Computed values

La3MgGa2 (space group P-3m1); r²SCAN; reflectance at a wavelength of 450 nm 61 %; reflectance at a wavelength of 550 nm 62 %; reflectance at a wavelength of 633 nm 60 %; reflectance at a wavelength of 650 nm 60 %
Ba2Sc2O5 (space group Ima2); r²SCAN; elastic stiffness C11 157 GPa; elastic stiffness C12 89.4 GPa; elastic stiffness C13 79.6 GPa; elastic stiffness C22 177 GPa; elastic stiffness C23 56.7 GPa; elastic stiffness C33 184 GPa